First-principles data

With DFT-PBE, we obtain for tetragonal NaBa2CuO4 (I4/mmm, #139) (compare: mixture) an E_g (PBE) of 0.61 eV. Calculations on tetragonal LiOH (lithium hydroxide) (P4/nmm, #129) (compare: structure) with DFT-PBE yield an E_g (PBE) of 3.98 eV. With DFT-PBE, we obtain for rhombohedral Cs3MoO3 (R-3, #148) (compare: mixture) an E_g (PBE) of 0.10 eV. With DFT-PBE, we obtain for tetragonal K3O(N3) (P4/mbm, #127) (compare: mixture) an E_g (PBE) of 0.99 eV. With DFT-PBE, we obtain for trigonal Li2Cu2Co5O10 (P-3m1, #164) (compare: mixture) an E_g (PBE) of 0.00 eV.